DFT results

AlB5N6 (space group P3m1), at 6 GPa by DFT-PBEsol => unit cell dimension a 2.622 Å, unit cell dimension c 13.09 Å, ρ_calc 3.517 g/cm^3, mean nearest-neighbour distance 1.568 Å, shortest B nearest-neighbour distance 1.519 Å, maximum first-shell bond length around boron 1.604 Å
VSnSe3Te (space group Pm) by rev-vdW-DF2 => formation enthalpy -0.40 eV atom⁻¹
Mo3PtS7Te (space group Pm), +2.4% uniaxial strain along [100] by rev-vdW-DF2 => E_strain 4.796 meV atom⁻¹, uniaxial stress σ (positive in tension) 3.272 GPa
Cr10FeCo (space group I4/mmm) by DFT-PBEsol => density of states N(E) averaged over approximately EF ± 0.4 eV 1.023 states/eV per atom, degree of spin polarisation around EF 26.54 %, highest spin moment of any atom 1.311 μ_B
C4H4I2ZnN2 (space group C2/c), on the lattice of C4H4I2HgN2 by rVV10 => calculated min. direct gap 1.537 eV
Fe5Co2 (space group C2/m), +3% uniaxial strain along [010] by EAM (force field) => cell volume per atom 11.6 A^3/atom
ordered CuIn0.5Ga0.5S2 (space group I-42m), at 1.5 GPa by DFT-PBEsol => CBM effective mass 0.08 m₀
SrAgAl (space group P-62m) by r2SCAN+SOC => density of states N(E) averaged over approximately EF ± 0.2 eV 0.518 states/eV per atom